DFT results

RPBE on rescaled r2SCAN geometries predicts that a freestanding (112) thin film (t = 0.66 nm) of NbP (space group I4_1md, tetragonal) (6 atomic planes, different top and bottom terminations (top: Nb), ordered array of 3.4 O adatoms per nm² on the upper surface) (remark: not checked against measurements) has an adsorption energy per O atom (against ½ O2, negative if bound, without zero-point energy) of -3.82 eV.